DFT results

- monoclinic hafnia (space group P2₁/c), Al_Hf–Ta_Hf pair, charge +1, spin 1/2, about C1 symmetry, nucleus: Ta with 7 O at 1.95 to 2.24 Å, part of the defect, 4.04 Å from the atom with the most spin: PBEsol on HSE06 geometries (remark: a lower, rearranged state exists) net spin on the atom (in its Voronoi cell) -0.001 electrons
- 4H-silicon carbide (space group P6₃mc), Mg_Si–Si_C pair, 4H polytype, charge +1, spin 1/2, on the hexagonal site of Si and the quasi-cubic site of C, about Cs symmetry, nucleus: C with 4 Si at 1.88 to 1.90 Å, 3.24 Å from the atom with the most spin, mean of 2 alike: r²SCAN on HSE06 geometries (remark: this charge is never the stable one) net spin on the atom (in its Voronoi cell) 0.062 electrons